Simulation summary

| Formula | Symmetry | Case | Functional | Result |
|---|---|---|---|---|
| PdPtSTe | R3m | two-dimensional crystal, 1-layer slab | rev-vdW-DF2 | formation energy -0.11 eV per atom |
| MgCuO3 | R-3 | (0001) surface plane, 4.6 Å thick film | PBE | work function 4.44 eV |
| Mg2CdZnO4 | P3m1 | - | PBE | hole mass (harmonic mean over directions) 1.108 m_e |
| SnSSe | P63mc | - | PBE+D3(BJ) | lattice constant a 3.749 Å; lattice constant c 11.76 Å; density 5.331 g/cm³; mean distance to the nearest neighbour 2.640 Å; mean spacing of the layers 5.880 Å |
| YPd2Sb2 | P4/nmm | (100) surface plane, 6.7 Å thick film | PBEsol | work function 3.97 eV |
| WMoS2Se2 | Pm | sheet, 2 layers | LDA | mean electron effective mass 0.46 electron masses |
| MgS | P63mc | Va_Mg (q = 0) (site 2 of 4), periodic cell with 48 atoms | LAK | net spin moment of the cell 2 μB; largest spin moment on one atom 0.320 μB |
| orthorhombic CrB | - | H_i (q = 0), Cr-rich environment, 24 atoms per supercell | r2SCAN | formation energy 1.20 eV |